Task: estimate the r2SCAN result for an O vacancy containing two H atoms in an a-InGaZnO4 model cooled at 270 K/ps (remark: a learned potential made the glass; not checked against measurements).
Answer: standard deviation of the per-H reaction energy for H uptake by the vacancy from H2 gas across sites, charge state 0 when empty, 0 when filled, E_F at the conduction band minimum 0.21 eV and standard deviation of the per-H reaction energy for H uptake by the vacancy from H2 gas across sites, charge state +2 when empty, 0 when filled, E_F at the conduction band minimum 0.41 eV